First-principles data

crystal  symmetry  system  functional  remark  result
trigonal AuSnAs  P3m1  -  optB88-vdW  doubtful: it includes the strain energy of another functional's geometry  enthalpy of formation 0.06 eV atom⁻¹
orthorhombic WPt3 (100) surface  Pmmn  9.1-Å-thick slab  DFT (r2SCAN)  -  work function φ 5.37 eV
trigonal Y3AuAl3Si2  P31m  -  hybrid DFT (HSE06)  -  electronic density of states near the Fermi level (within about 0.4 eV) 0.368 states/eV per atom
tetragonal Mg5Pt20Zn13Sn2  I4  dopants on nearby sites  DFT (r2SCAN)  doubtful  pair interaction energy (negative = attractive) 0.268 eV
orthorhombic Nb2MoWSe8  Pmm2  -  r2SCAN+D3(BJ)  -  volume 21.2 Å3/atom
rhombohedral Mn3Fe2Co2 (11-20) surface  R3m  6.0-Å-thick slab  MACE-MPA-0 (machine-learned potential)  -  surface energy γ 2.60 J m-2
Cu2ZnSiS3Te  Cm  (010) surface, 7.5 Å film  DFT (PBEsol)  -  surface energy γ 0.48 J m-2
cubic LaYPdCu  F-43m  Li_Cu, substituted fraction x = 1/8  DFT (r2SCAN)  -  substitution energy E_sub 0.34 eV